BiSbTe₃ (R3m), neutral Te vacancy defect (next to 3 Bi and 3 Sb), vs. pure elements, 35 atoms/cell
functional: PET-OMat-S+D3(BJ) (machine-learned potential)
formation enthalpy: 1.80 eV

SrCaIr₃O₈ (R3m), neutral Ir vacancy defect, vs. pure elements, 26 atoms/cell
functional: DFT (r2SCAN)
formation enthalpy: 2.90 eV

MgGeO3 (C2/m), neutral O vacancy (next to 3 Ge and 1 Mg), 30-atom cell, from the pure elements
functional: DFT (PBEsol)
formation enthalpy: 4.29 eV

Sc₂InAl₃N₆ (Cm), neutral N vacancy defect (next to 2 Al, 2 In and 2 Sc), vs. pure elements, 36 atoms/cell
functional: SevenNet-l3i5+D3(BJ) (machine-learned potential)
formation enthalpy: 2.57 eV

Pt4GeSi3 (Pmc21), neutral N interstitial, 32-atom cell, from the pure elements
functional: DFT (PBEsol)
formation enthalpy: 1.70 eV

Al₆C₃N₂ (R-3m), neutral C-on-Al antisite defect (next to 1 C and 3 N), vs. pure elements, 33 atoms/cell
functional: PET-OMat-S (machine-learned potential)
formation enthalpy: 4.20 eV

InGaAlAs₃ (P3m1), neutral Al vacancy defect, vs. pure elements, 24 atoms/cell
functional: AM05
remark: doubtful: it includes the strain energy of another functional's geometry
formation enthalpy: 3.34 eV

Cd2SeTe (R3m), neutral Cd vacancy (next to 1 Se and 3 Te), 28-atom cell, from the pure elements
functional: DFT (r2SCAN)
remark: doubtful
formation enthalpy: 2.82 eV

CsSrGa₄H₄ (P2/m), neutral C interstitial, vs. pure elements, 40 atoms/cell
functional: AM05
remark: doubtful: it includes the strain energy of another functional's geometry
formation enthalpy: 2.12 eV

Ti₃CN₂ (P2₁/m), neutral Ti vacancy defect (next to 2 C and 4 N), vs. pure elements, 24 atoms/cell
functional: revTPSS
remark: doubtful: it includes the strain energy of another functional's geometry
formation enthalpy: 5.12 eV

NbWS₄ (Pmmn), neutral W-on-Nb antisite defect, vs. pure elements, 24 atoms/cell
functional: MACE-MPA-0 (machine-learned potential)
remark: doubtful: it includes the strain energy of another functional's geometry
formation enthalpy: 0.73 eV

In₂AlN₃ (P3m1), neutral N vacancy defect (next to 3 Al and 1 In), vs. pure elements, 24 atoms/cell
functional: DFT (r2SCAN)
formation enthalpy: 3.88 eV

macedonite (PbTiO₃), neutral Pb-on-Ti antisite defect, vs. pure elements, 30 atoms/cell
functional: SevenNet-0+D3(BJ) (machine-learned potential)
formation enthalpy: 7.67 eV

MnTe (P-3m1), neutral native Mn interstitial, supercell size: 36 atoms, chemical potential limit: Mn-rich
functional: MACE-MPA-0 (machine-learned potential)
formation enthalpy: 1.09 eV

AuBeSb (Cmc2₁), neutral Au vacancy defect, vs. pure elements, 24 atoms/cell
functional: MS2
remark: doubtful: it includes the strain energy of another functional's geometry
formation enthalpy: 0.18 eV

rock-salt InN (Fm-3m), neutral C interstitial, supercell size: 32 atoms, chemical potential limit: In-rich
functional: MACE-MPA-0 (machine-learned potential)
formation enthalpy: 2.87 eV

Ga₄Al₃As₇ (R3m), neutral As vacancy defect (site 6 of 7), vs. pure elements, 56 atoms/cell
functional: DFT (PBEsol)
formation enthalpy: 3.62 eV

Hf2Ti3CN4 (R-3m), neutral N vacancy (next to 6 Ti), 40-atom cell, from the pure elements
functional: optB88-vdW
remark: doubtful: it includes the strain energy of another functional's geometry
formation enthalpy: 3.16 eV

PtTe (R-3m), neutral N interstitial, supercell size: 28 atoms, chemical potential limit: Te-rich
functional: PET-OMat-S (machine-learned potential)
formation enthalpy: 2.84 eV

RbInS2 (I4/mcm), neutral In interstitial, 32-atom cell, from the pure elements
functional: AM05
remark: doubtful: it includes the strain energy of another functional's geometry
formation enthalpy: 3.38 eV

AlF₃ (Pm-3m), neutral F vacancy defect, supercell size: 32 atoms, chemical potential limit: F-rich
functional: DFT (r2SCAN)
formation enthalpy: 7.33 eV

Pb2SSe (R-3m), neutral S-on-Se antisite, under +1.5% of biaxial strain in the (0001) plane ({111} on the underlying cubic axes), 28-atom cell, from the pure elements
functional: DFT (PBEsol)
remark: doubtful
formation enthalpy: 0.00 eV

ordered Ba₀.₅Sr₀.₅Cd₂As₂ (P-3m1), neutral Ba-on-Cd antisite defect (site 1 of 2), vs. pure elements, 30 atoms/cell
functional: TPSS
remark: doubtful: it includes the strain energy of another functional's geometry
formation enthalpy: -0.26 eV

monoclinic InTaO₄, neutral Ta-on-In antisite defect, vs. pure elements, 24 atoms/cell
functional: MACE-MPA-0+D3(BJ) (machine-learned potential)
formation enthalpy: -1.59 eV

ordered GaSe₀.₅S₀.₅, neutral S-on-Se antisite defect in a sheet, vs. pure elements, 32 atoms/cell
functional: DFT (PBEsol)
formation enthalpy: -0.22 eV

chalcopyrite CuAlS2 (I-42d), neutral Cu interstitial, 32-atom cell, from the pure elements
functional: DFT (PBEsol)
formation enthalpy: 2.79 eV

ZrTa2C3 (P-3m1), neutral Ta-on-Zr antisite, 24-atom cell, from the pure elements
functional: RPBE
remark: doubtful: it includes the strain energy of another functional's geometry
formation enthalpy: 0.59 eV

ordered SbSBr₀.₂₅I₀.₇₅ (Pm), neutral S vacancy defect (site 3 of 4), vs. pure elements, 24 atoms/cell
functional: PET-OMAD-S+D3(BJ) (machine-learned potential)
formation enthalpy: 1.83 eV

TiSi (Cmmm), neutral Ti-on-Si antisite defect, supercell size: 32 atoms, chemical potential limit: Si-rich
functional: MACE-MPA-0 (machine-learned potential)
formation enthalpy: 1.47 eV

Sn2SiGe3 (P3m1), neutral Sn vacancy (site 2 of 4), 36-atom cell, from the pure elements
functional: PET-OMat-S (machine-learned potential)
formation enthalpy: 1.49 eV

ordered In₀.₂₅Ga₀.₇₅P (R3m), neutral P vacancy defect (site 1 of 4), vs. pure elements, 32 atoms/cell
functional: PBE+D3
remark: doubtful: it includes the strain energy of another functional's geometry
formation enthalpy: 3.16 eV

PbSnSSe (R3m), neutral Sn-on-Se antisite defect, vs. pure elements, 28 atoms/cell
functional: MACE-MPA-0 (machine-learned potential)
formation enthalpy: 1.90 eV